DFT results

Cu2ZnY2Se5 in Cm, no. 8, constrained to the Cu2ZnIn2Se5 lattice by AM05 -> calculated smallest direct gap 0.864 eV
InGaNAs in Pm, no. 6 by r2SCAN meta-GGA -> mean distance from the N site to its 4 nearest neighbours 2.184 Å
NaAg2TlCl6 in R3, no. 146 by DFT (PBEsol) -> formation energy -0.8 eV per atom
Ti2NbWN2 in P4mm, no. 99 by DFT (PBEsol) -> density of states within about 0.2 eV of the Fermi level 0.831 states/eV per atom, shear modulus (Hill average) 110.7 GPa, Young's modulus (Hill average) 286.6 GPa, elastic constant C11 424.0 GPa, elastic constant C12 189.7 GPa, elastic constant C13 154.1 GPa
HfAlC2 in P4/mmm, +1.2% uniaxial strain along [001] by HSE06 hybrid DFT -> density of states within about 0.2 eV of the Fermi level 0.511 states/eV per atom, mean Fermi velocity 4.700 10⁵ m/s, energy relative to the unstrained cell 1.714 meV/atom, uniaxial stress, positive in tension 3.817 GPa
Ca2O2Br3 in C2/m, no. 12 by HSE06 hybrid DFT -> calculated band gap 0.0 eV
Be4Si3CN8 in C2, no. 5 by DFT (PBEsol) -> bulk modulus 238 GPa
ScPt2Zn in I4/mmm, no. 139 by r2SCAN meta-GGA -> density of states within about 0.2 eV of the Fermi level 0.273 states/eV per atom, mean Fermi velocity 7.879 10⁵ m/s, Drude plasma energy (mean over directions) 5.519 eV, Drude plasma energy (in the basal plane) 3.645 eV, Drude plasma energy (along c) 8.050 eV, resistivity times mean free path, ρλ (mean over directions) 13.56 10⁻¹⁶ Ω m²
Pt3CdAg in P2/m by optB88-vdW -> volume 17 Å³ per atom
Ba2CaNbS6 in C2/m by HSE12s -> calculated band gap 0.0 eV
HfRuBr6 in P-31m, no. 162 by vdW-DF -> bulk modulus 11 GPa
ordered Hf0.5Ti0.5As0.5P0.5 in P-6m2, no. 187 by rVV10 (remark: doubtful: it includes the strain energy of another functional's geometry) -> formation energy -1.0 eV per atom
ordered In0.6Ga0.2Al0.2N in R3m, no. 160, -1.5% biaxial strain parallel to (10-10) by evGW0@r²SCAN -> calculated band gap 1.0 eV
RbAuC2 in P4/mmm, no. 123, ε = -4.5% along [001], all other strain components zero by HSE06 hybrid DFT -> calculated smallest direct gap 2.647 eV
Cs3AgTe in P63/m, no. 176, ε = -1.5% along [0001], all other strain components zero by SevenNet-0 (machine-learned potential) (remark: without LO-TO splitting) -> highest zone-center phonon frequency 197 cm⁻¹
YTlSnI6 in P312, no. 149 by PBE0 -> calculated smallest direct gap 4.213 eV